{"compound": "Ge–Si oxidation reaction between HO2⁻ and the GeH2(OH)–SiH3 molecular cluster model of SiGe in aqueous solution", "system": "extra explicit H2O: 3, etchant: 1 mol/L, reaction type: multistep oxidation", "method": "PBE0-D3(BJ)/SMD//B3LYP-D4", "remark": "this method missed its lab check; ωB97M-V's barriers for Ge and SiGe are far above those from measured etch rates", "Gibbs energy barrier at 25 °C (largest rise from the reactants or any minimum reached first) [kJ/mol]": 28.7, "log10 of the Eyring rate per bond in s⁻¹ (25 °C, 1 mol/L of etchant)": 7.8}
{"compound": "Si-C bond breaking by HF in the water-solvated Si(OSiH3)(OH)2-CH3 cluster model of a low-permittivity organosilicate", "system": "extra explicit waters: 3, etchant: 1 M, mechanism: associative, path: alternative to the lowest found", "method": "r2SCAN-D4/SMD//B3LYP-D4", "remark": "this method missed its lab check", "Gibbs energy barrier at 25 °C (largest rise from the reactants or any minimum reached first) [kJ/mol]": 147.6}
{"compound": "HF-induced Ge–N bond rupture in the oxidized germanium nitride surface model Ge(OH)3-NHGe(OH)3 under aqueous conditions", "system": "plus 3 explicit H2O, etchant conc. 1 M, proceeding associatively", "method": "ωB97M-V/SMD//B3LYP-D4", "remark": "this method missed its lab check", "Gibbs energy barrier at 25 °C (largest rise from the reactants or any minimum reached first) [kJ/mol]": 25.3, "log10 of the Eyring rate per bond in s⁻¹ (25 °C, 1 mol/L of etchant)": 8.4, "log10 of the second-order Eyring rate constant per bond in L mol⁻¹ s⁻¹ (25 °C, dilute limit)": 8.4}
{"compound": "aqueous cleavage of the Si-N bond of Si(NHSiH3)3-NH2 (a cluster model of silicon nitride) by water (helped by NH4⁺)", "system": "plus 3 explicit H2O, etchant conc. 1 M, proceeding associatively", "method": "ωB97M-V/SMD//B3LYP-D4", "remark": "this method missed its lab check; the vibrations don't confirm a saddle; ωB97M-V's Si-N barriers are far below those from measured etch rates", "Gibbs energy barrier at 25 °C (largest rise from the reactants or any minimum reached first) [kJ/mol]": 56.4, "log10 of the Eyring rate per bond in s⁻¹ (25 °C, 1 mol/L of etchant)": 2.9, "log10 of the second-order Eyring rate constant per bond in L mol⁻¹ s⁻¹ (25 °C, dilute limit)": 2.9}
{"compound": "F⁻-assisted hydrolysis of the Si–N bond in the silicon nitride cluster model SiF3-NHSiH3 in aqueous solution", "system": "extra explicit waters: 3, etchant: 1 M, mechanism: associative, path: alternative to the lowest found", "method": "ωB97M-V/C-PCM//B3LYP-D4", "remark": "this method missed its lab check; ωB97M-V's Si-N barriers are far below those from measured etch rates", "Gibbs energy barrier at 25 °C (largest rise from the reactants or any minimum reached first) [kJ/mol]": 31.0}
{"compound": "aqueous oxidation of the Si-Si bond of Si(SiH3)(PH2)(OH)-SiH3 (a cluster model of silicon with phosphorus) by HO2⁻", "system": "extra explicit H2O: 3, etchant: 1 mol/L, reaction type: multistep oxidation", "method": "LC-ωPBE-D3(BJ)/SMD//B3LYP-D4", "remark": "this method missed its lab check", "Gibbs energy barrier at 25 °C (largest rise from the reactants or any minimum reached first) [kJ/mol]": 61.4, "log10 of the Eyring rate per bond in s⁻¹ (25 °C, 1 mol/L of etchant)": 2.0}
{"compound": "aqueous-phase oxidation of the silicon–hydrogen bond in Si(OH)F2-H by peroxyacetic acid", "system": "extra explicit H2O: 3, etchant: 1 mol/L, reaction type: multistep oxidation", "method": "ωB97M-V/SMD//B3LYP-D4", "remark": "this method missed its lab check; probably too high, as this functional overestimates saddles with a long O-O bond", "Gibbs energy barrier at 25 °C (largest rise from the reactants or any minimum reached first) [kJ/mol]": 85.0, "log10 of the Eyring rate per bond in s⁻¹ (25 °C, 1 mol/L of etchant)": -2.1, "log10 of the second-order Eyring rate constant per bond in L mol⁻¹ s⁻¹ (25 °C, dilute limit)": -2.1}
{"compound": "aqueous cleavage of the In-O bond of In(OH)2(H2O)-OSn(OH)3 (a cluster model of an oxide of In, Ga, Zn or Sn, such as IGZO or ITO) by water", "system": "microsolvated by 3 additional waters, hydrolysis in pure water", "method": "r2SCAN-D4/SMD//B3LYP-D4", "remark": "this method missed its lab check; the metal has fewer neighbors than in many solids, so may react far more easily than its film; the metal may hold too few waters; ωB97M-V's barriers on metals are below measured ones; forms with a further bridge, which can be much lower, were left out", "Gibbs energy barrier at 25 °C (largest rise from the reactants or any minimum reached first) [kJ/mol]": 29.6, "log10 of the Eyring rate per bond in s⁻¹ (25 °C, in pure water)": 7.6}
{"compound": "wet-etch step in which aqueous H2PO4⁻ breaks the W-O bond of the WO3 cluster model WO2(OH)-OWO2OH", "system": "1 M etchant, 3 more waters treated explicitly, bond from the metal to the incoming group forms first", "method": "r2SCAN-D4/SMD//B3LYP-D4", "remark": "this method missed its lab check; the metal has fewer neighbors than in many solids, so may react far more easily than its film; the metal may hold too few waters; ωB97M-V's barriers on metals are below measured ones; forms with a further bridge, which can be much lower, were left out", "Gibbs energy barrier at 25 °C (largest rise from the reactants or any minimum reached first) [kJ/mol]": 42.8, "log10 of the Eyring rate per bond in s⁻¹ (25 °C, 1 mol/L of etchant)": 5.3}
{"compound": "the aqueous cleavage of the Si-Ge bond of SiH2(GeH3)-GeH3 (a cluster model of SiGe) by water (helped by ethylenediamine)", "system": "3 further explicit waters, etchant at 1 mol/L, associative path", "method": "ωB97M-V/SMD//B3LYP-D4", "remark": "this method missed its lab check; ωB97M-V's barriers for Ge and SiGe are far above those from measured etch rates", "Gibbs energy barrier at 25 °C (largest rise from the reactants or any minimum reached first) [kJ/mol]": 69.5, "log10 of the Eyring rate per bond in s⁻¹ (25 °C, 1 mol/L of etchant)": 0.6, "log10 of the second-order Eyring rate constant per bond in L mol⁻¹ s⁻¹ (25 °C, dilute limit)": 0.6}
{"compound": "SiO2 etching by aqueous OH⁻ plus N(CH3)4⁺ (cluster Si(OH)2F-OSiH3, Si-O bond broken)", "system": "3 extra explicit H2O, [preassociated etchant] = 1 M, associative mechanism", "method": "PBE0-D3(BJ)/SMD//B3LYP-D4", "remark": "this method missed its lab check", "Gibbs energy barrier at 25 °C (largest rise from the reactants or any minimum reached first) [kJ/mol]": 56.3, "log10 of the Eyring rate per bond in s⁻¹ (25 °C, 1 mol/L of preassociated etchant)": 2.9}
{"compound": "wet-etch step in which aqueous HF2⁻ breaks the Si-O bond of the SiO2 cluster model Si(OH)F2-OSiH3", "system": "1 further explicit water, etchant at 1 mol/L, associative path", "method": "r2SCAN-D4/SMD//B3LYP-D4", "remark": "this method missed its lab check; with so few waters the separated reactants lie too high, so the etchant seems too reactive", "Gibbs energy barrier at 25 °C (largest rise from the reactants or any minimum reached first) [kJ/mol]": 34.8, "log10 of the Eyring rate per bond in s⁻¹ (25 °C, 1 mol/L of etchant)": 6.7}
{"compound": "the aqueous cleavage of the B-O bond of [B(OH)3-OSiH3]⁻ (a cluster model of borosilicate glass) by HF with H3O⁺", "system": "3 further explicit waters, etchant at 1 mol/L, its parts already together, dissociative path", "method": "PBE0-D3(BJ)/SMD//B3LYP-D4", "remark": "this method missed its lab check", "Gibbs energy barrier at 25 °C (largest rise from the reactants or any minimum reached first) [kJ/mol]": 37.0, "log10 of the Eyring rate per bond in s⁻¹ (25 °C, 1 mol/L of preassociated etchant)": 6.3}
{"compound": "scission by HF(aq) with CH3COOH(aq) of the Si–N bond in the Si(NHSiH3)2F-NHSiH3 cluster model of SiN_x", "system": "3 extra explicit H2O, [preassociated etchant] = 1 M, associative mechanism", "method": "r2SCAN-D4/SMD//B3LYP-D4", "remark": "this method missed its lab check; ωB97M-V's Si-N barriers are far below those from measured etch rates", "Gibbs energy barrier at 25 °C (largest rise from the reactants or any minimum reached first) [kJ/mol]": 37.0, "log10 of the Eyring rate per bond in s⁻¹ (25 °C, 1 mol/L of preassociated etchant)": 6.3}
{"compound": "cleavage of the Hf–O bond by HCl in water for the Hf(OH)3-OHf(OH)3 cluster model of HfO2", "system": "1 M pre-complexed etchant, +3 explicit H2O, new metal-ligand bond forms first", "method": "LC-ωPBE-D3(BJ)/SMD//B3LYP-D4", "remark": "this method missed its lab check; the metal has fewer neighbors than in many solids, so may react far more easily than its film; the metal may hold too few waters; ωB97M-V's barriers on metals are below measured ones; forms with a further bridge, which can be much lower, were left out", "Gibbs energy barrier at 25 °C (largest rise from the reactants or any minimum reached first) [kJ/mol]": 57.2, "log10 of the Eyring rate per bond in s⁻¹ (25 °C, 1 mol/L of preassociated etchant)": 2.8}
{"compound": "the aqueous cleavage of the Ga-O bond of GaF2(H2O)-OGa(OH)2(H2O) (a cluster model of Ga2O3) by F⁻", "system": "3 further explicit waters, etchant at 1 mol/L, a path on which the metal first binds the new group", "method": "r2SCAN-D4/SMD//B3LYP-D4", "remark": "this method missed its lab check; the metal has fewer neighbors than in many solids, so may react far more easily than its film; the metal may hold too few waters; ωB97M-V's barriers on metals are below measured ones; forms with a further bridge, which can be much lower, were left out", "Gibbs energy barrier at 25 °C (largest rise from the reactants or any minimum reached first) [kJ/mol]": 32.7, "log10 of the Eyring rate per bond in s⁻¹ (25 °C, 1 mol/L of etchant)": 7.1}